[DFT (r2SCAN)] Hf2Pb2N3F3 (space group Pmmm, No. 47): E_f = -1.74 eV per atom
[r²SCAN+rVV10] Sn4GeSi7 (space group Cm) (remark: doubtful: it includes the strain energy of another functional's geometry): E_f = 0.18 eV per atom
[PBE+D3] ordered KI0.5Br0.5 (space group P4/mmm, No. 123): E_f = -1.87 eV per atom
[PBE+D3(BJ)] InSbSTe2 (space group R3m): E_f = -0.27 eV per atom
[LAK] Nb2HfSi6 (space group C222, No. 21) (remark: doubtful: it includes the strain energy of another functional's geometry): E_f = -0.41 eV per atom
[DFT-PBE] MoHfN2 (space group P-6m2, No. 187): E_f = -0.84 eV per atom
[DFT (LDA)] MgSiS3, two-dimensional (2D) nanosheet: E_f = -0.67 eV per atom
[SevenNet-l3i5 (machine-learned potential)] wurtzite ZnTe (space group P63mc): E_f = -0.48 eV per atom; vs experimental value: ZnTe (F-43m): formation enthalpy = -28.1 kcal/mol (298 K)
[DFT (r2SCAN)] HfNbO4 (space group P21/m) (remark: doubtful: it includes the strain energy of another functional's geometry): E_f = -3.27 eV per atom
[PW91] ZrTaTe4 (space group P2/m, No. 10) (remark: doubtful: it includes the strain energy of another functional's geometry): E_f = -0.59 eV per atom
[PET-OMAD-S (machine-learned potential)] BAl3P2As2 (space group P3m1, No. 156): E_f = -0.27 eV per atom
[DFT (r2SCAN)] Mg4Hg2Se5Te (space group P3m1, No. 156): E_f = -1.01 eV per atom